{"compound": "hydroxylated α-cristobalite SiO2(101) with 4.9 single silanols per nm²", "system": "reaction O-Zr(C5H5)(NMe2)2* + O3 → O-Zr(C5H5)(NMe2)(NMeCH2-OOOH)* (oxidant's insertion; following O-H* + ZrCp(NMe2)3 → O-Zr(C5H5)(NMe2)2* + HNMe2; the grafted Zr is bonded to one O of the surface), surface supercell of 1.63 nm²", "method": "rev-vdW-DF2//r²SCAN+rVV10", "remark": "not checked against measurements; a higher saddle may lie on the way; a lower path may exist; one determinant describes ozone poorly", "apparent barrier referenced to separated reactants [eV]": -0.64, "reverse activation energy [eV]": 1.74}